Simulation summary

Compound & Space group & System & Method & Remark & Result \\
\hline
Hf₂AlC & R3m & - & HSE06 & - & enthalpy of formation -0.76 eV per atom \\
Nb₄Mo₃Pt & Pmmm & (001) plane strained biaxially by +1.5% & MACE-MPA-0 (machine-learned potential) & - & softest optical mode frequency at q = 0 (negative if unstable) 77.18 cm⁻¹ \\
TaPd₂Al & P4/mmm & (001) plane strained biaxially by +1% & MS0 & - & density of states within about 0.2 eV of the Fermi energy 0.598 states/eV per atom; average v_F 5.459 10⁵ m/s; strain energy 1.821 meV atom⁻¹; mean in-plane normal stress in the tension-positive convention 2.001 GPa \\
Cd₂C₃ & C2/m & - & r2SCAN & - & enthalpy of formation 0.77 eV per atom \\
Cu₃Ni₃Sn₂ & Fmmm & (100) plane strained biaxially by -1.5% & PBEsol & - & V/N 12.9 Å^3/atom \\
ZrRuGa & P-62m & - & PET-OMat-S (machine-learned potential) & - & G_Hill 65.42 GPa; Hill Young's modulus E_H 173.0 GPa; elastic tensor component C11 248.5 GPa; elastic tensor component C12 107.2 GPa; elastic tensor component C13 142.1 GPa; elastic tensor component C33 184.2 GPa \\
ordered W₀.₅Mo₀.₅Ru₂Rh & Amm2 & - & PBEsol & - & enthalpy of formation -0.18 eV per atom \\
ScZn₂Al₃ & P6/mmm & - & r2SCAN-L & - & V/N 17.0 Å^3/atom \\
CrPt₅ & P4/mmm & - & MACE-MPA-0 (machine-learned potential) & - & G_Hill 70.18 GPa; Hill Young's modulus E_H 191.3 GPa; elastic tensor component C11 352.0 GPa; elastic tensor component C12 142.4 GPa; elastic tensor component C13 197.4 GPa; elastic tensor component C33 318.1 GPa \\
InSnCu₄ & F-43m & in the InNbCu₄ lattice & HISS & - & calculated E_g 0.00 eV \\
Rb₂YScSe₂S₂ & P2/m & - & HSE06 & - & average bond length from Se to its 3 closest atoms 2.784 Å; average bond length from S to its 3 closest atoms 2.730 Å \\
BaNi₃ & R-3m & +2% axial strain in the [0001] direction & PET-OMat-S (machine-learned potential) & - & V/N 20.0 Å^3/atom \\
Sn₂Se₅ & C2/m & - & PBEsol & doubtful & harmonic average of the effective mass of holes over crystal directions 0.198 m₀ \\
YSc₂AlN₄ & R3m & - & MACE-MPA-0+D3(BJ) (machine-learned potential) & - & G_Hill 141.1 GPa; Hill Young's modulus E_H 344.0 GPa; elastic tensor component C11 391.9 GPa; elastic tensor component C12 122.3 GPa; elastic tensor component C13 92.55 GPa; elastic tensor component C33 440.1 GPa \\
Ag₆In & C2/m & - & MACE-MPA-0 (machine-learned potential) & without LO-TO splitting & highest optical phonon frequency at Γ 130 cm⁻¹ \\
ordered CsSnBrCl₁.₅I₀.₅ & Amm2 & - & LDA & - & maximum zone-centre phonon frequency ω_max of the modelled cell 243.9 cm⁻¹ \\
ordered Hg₀.₅Zn₀.₅Se₀.₃₇₅S₀.₆₂₅ & P1 & - & r2SCAN & - & harmonic average of the effective mass of holes over crystal directions 0.233 m₀; maximum zone-centre phonon frequency ω_max of the modelled cell 314.8 cm⁻¹; alloy formation enthalpy from the Pna21 parent compounds HgZnS₂ and HgZnSe₂ 1.749 meV atom⁻¹ \\
Ca₂TeH₂ & I4/mmm & - & r2SCAN & - & V/N 19.0 Å^3/atom \\
CaPb2Br6 & R-3m & - & optB88-vdW & - & softest optical mode frequency at q = 0 (negative if unstable) 18.04 cm⁻¹ \\
BeZnGe₂As₄ & I-4 & +1% axial strain along [110] at fixed cross-section & HSE06 & - & softest optical mode frequency at q = 0 (negative if unstable) 91.24 cm⁻¹ \\
MoN₂ & P6₃/mmc & -2.4% axial strain in the [11-20] direction & PBEsol & - & V/N 9.2 Å^3/atom \\
In₆P₅N & C222 & - & GFN1-xTB (tight binding) & - & V/N 24.9 Å^3/atom \\
Rb₂CdI₃Cl & Immm & - & HSE06 & - & calculated E_g 2.80 eV \\
Hf₂W & I4/mmm & - & r2SCAN & - & softest optical mode frequency at q = 0 (negative if unstable) 101.2 cm⁻¹ \\